Calculated properties

rev-vdW-DF2 run on Ca2YAgSe4 (space group P2/m) (remark: doubtful) finished: me* = 0.42 m₀